AlSbO4 [Pnc2] by HSE06 → calculated band gap 3.97 eV
Ca2FeAsO6 [P4mm] by HSE06 → calculated band gap 3.90 eV
C11H9NO2 [P-1] by r2SCAN+rVV10 → calculated band gap 1.84 eV
Fe3Ni3Pd2 [Pmmm] by HSE06 → calculated band gap 0.00 eV
OsTe2 [Pa-3] by r²SCAN → calculated band gap 0.00 eV
Co2Fe [I4/mmm] by HSE06 → calculated band gap 0.00 eV
Ca6Bi3O [Cmc21] by r2SCAN+rVV10 → calculated band gap 0.00 eV
Ni2P4U3 [C2/m] by r²SCAN → calculated band gap 0.00 eV